Simulation summary

With r2SCAN ΔSCF on r2SCAN+rVV10 geometries, we obtain for a surface Ti atom (bonded to H and 5 N; 0.1 Å below the adsorbate-free surface's top heavy atom) beside intact adsorbed AlHMe2 on clean (100)-oriented TiN surface (coverage 0.86 per nm²) (remark: its lab check passed, but had no case like this; its calibration, in a metal, may not carry over) a binding energy of the Ti 2p3/2 photoemission line (zero at the Fermi level, calibrated using one measured line) of 454.74 eV.